Computed values

Compound & System & Theory & Mean Cu-F bond length between added atoms and the substrate [Å] \\
\hline
fluorine adsorption system on fcc copper (111) with one adsorbed atom per cell & surface unit cell of area 89 Å² & r²SCAN & 2.06 \\